We ran vdW-DF2 on InGaAl2P4 (R3m) and found that its theoretical smallest direct gap is 1.359 eV.
We ran GGA-PBE on a sheet of ordered Hf0.5Zr0.5S2 and found that its theoretical smallest direct gap is 1.246 eV.
When CdF4In2 (I4/mmm) (using the In2FeF4 cell parameters) is calculated with LDA+U, the theoretical smallest direct gap is 2.265 eV.
When GeO8Si2Sn (Cmm2) (-3% [100] uniaxial strain, lateral dimensions fixed) is calculated with HSE06@PBE, the theoretical smallest direct gap is 4.364 eV.
We ran mBJ on KAuO2 (Cmcm) (+2% uniaxial strain along [001]) and found that its theoretical smallest direct gap is 2.740 eV.
When Al2Ge3Li2O12Si (P1) is calculated with PBE0, the theoretical smallest direct gap is 6.339 eV.
When CdHg2Te3 (C2) (+1.5% [100] uniaxial strain) is calculated with GGA-PBEsol, the theoretical smallest direct gap is 0.559 eV.
When ordered AlAs0.75P0.25 (P-43m) is calculated with GW (G₀W₀@PBE), the theoretical smallest direct gap is 1.888 eV.
When ordered Hf0.25Zr0.75O2 (Pmm2) (ε_biax = +3% in the (010) plane) is calculated with optB88-vdW, the theoretical smallest direct gap is 4.163 eV.
We ran LDA+U on K2O6TiW (R3m) and found that its theoretical smallest direct gap is 2.118 eV.
We ran GGA-PBEsol on MgCd2HgTe4 (Cm) and found that its theoretical smallest direct gap is 0.650 eV.
When ordered Sn0.5Si0.5O2 (I4_1md) (+1% [001] uniaxial strain, lateral dimensions fixed) is calculated with PBE+D3(BJ), the theoretical smallest direct gap is 1.749 eV.